Simulation summary

Q: What does HISS+SOC give for Ba1 In2 Se3 Te1 in C2, No. 5 (-1% biaxial strain in the (100) plane)?
A: The calculated band-gap energy is 2.59 eV.

Q: What does HSE06 hybrid DFT give for Ce1 Cl6 Cs1 Rb2 in R3, No. 146?
A: The largest single-site spin moment (m_max) is 0.985 Bohr magnetons.

Q: What does HSE06 hybrid DFT give for Mo3 Nb5 in P4/mmm, No. 123 (+2% biaxial strain in the (100) plane)?
A: The lowest optical phonon frequency at Γ (imaginary shown as negative) is -38.51 1/cm.

Task: estimate the HSE06 hybrid DFT result for Mo1 Ni2 Ru1 in I-4m2, No. 119.
Answer: bulk modulus B_0 282 GPa